the fourth transition state in the aqueous cleavage of the Si-O bond of Si(OSi(OH)3)F2-OSi(OH)3 (a cluster model of SiO2) by acid hydrolysis with H3O⁺, 3 further explicit waters, etchant at 1 mol/L, associative path; at this point: Si-O breaks by ωB97M-V/SMD//B3LYP-D4 -> Si-O Wiberg bond order (bond to the leaving group) 0.21, intrinsic atomic orbital charge on the central Si 2.03 e, intrinsic atomic orbital charge on the leaving O -0.87 e
second transition state in the aqueous cleavage of the Si-O bond of Si(CH3)2F-OSiH3 (a cluster model of a low-k organosilicate) by water (helped by H3PO4), 3 further explicit waters, etchant at 1 mol/L, associative path; at this point: Si-O breaks and 2 H transfers by ωB97M-V/SMD//B3LYP-D4 -> Si-O Wiberg bond order (bond to the leaving group) 0.39, intrinsic atomic orbital charge on the central Si 1.72 e, intrinsic atomic orbital charge on the leaving O -0.93 e